Computed values

* bare α-Al2O3(0001), surface Al atom (bonded to 5 O; 1.7 Å below the adsorbate-free surface's top heavy atom) beside the adsorbed product of the step WF5* → WF4* + F* (earlier: WF6 dissociates at its bond to F), coverage 0.73 per nm²: HSE06 ΔSCF on r2SCAN+rVV10 geometries (remark: its lab check passed, but had no case like this; its calibration, in a metal, may not carry over; the product may have lower forms) Al 2p3/2 core-level binding energy (CLBE, from the surface's pre-adsorption vacuum level, aligned to one measured peak) 79.48 eV